crystal & symmetry & measured & method & result \\
\hline
inyoite (CaB$_3$O$_3$(OH)$_5$·4H$_2$O) & - & - & PBE+D3 & cell parameter a 8.245 Å; b-axis length 12.050 Å; c-axis length 10.554 Å; lattice parameter β 114.23 deg \\
rock-salt LaSe & Fm-3m & a = 6.06 Å (rock-salt) & revPBE+D3 & cell parameter a 6.007 Å \\